First-principles data

orthorhombic YCuOS (#25), (001) in-plane biaxial strain of +0.8%; DFT (PBEsol); energy relative to the unstrained cell: 0.991 meV/atom
rhombohedral NiCu4 (#166), -2.4% strain applied along the [0001] axis; PET-OMat-S (machine-learned potential); energy relative to the unstrained cell: 4.852 meV/atom; uniaxial stress, positive in tension: -5.631 GPa
bcc Fe (Im-3m), +3% biaxial strain in the (111) plane; PET-OMat-S (machine-learned potential); energy relative to the unstrained cell: 18.11 meV/atom; mean in-plane stress, positive in tension: 8.352 GPa
orthorhombic GaAlNP (#25), (001) in-plane biaxial strain of +1%; DFT (PBE); energy relative to the unstrained cell: 1.400 meV/atom; mean in-plane stress, positive in tension: 1.624 GPa
monoclinic CuSe2O5 (#15), (010) in-plane biaxial strain of +0.75%; SevenNet-0+D3(BJ) (machine-learned potential) (remark: not the ground state); energy relative to the unstrained cell: 0.154 meV/atom; mean in-plane stress, positive in tension: 0.240 GPa
monoclinic InGa4AlN6 (#8), -1% strain applied along the [100] axis; DFT-LDA; energy relative to the unstrained cell: 0.998 meV/atom; uniaxial stress, positive in tension: -2.648 GPa
h-TiAl2, under uniaxial strain of +2.4% in the [100] direction, other dimensions fixed; PET-OMat-S (machine-learned potential); energy relative to the unstrained cell: 5.086 meV/atom; uniaxial stress, positive in tension: 4.125 GPa
KNbO3 (P4mm), -2.25% uniaxial strain along [110], other dimensions held; PET-OMAD-S (machine-learned potential); energy relative to the unstrained cell: 6.426 meV/atom; uniaxial stress, positive in tension: -7.256 GPa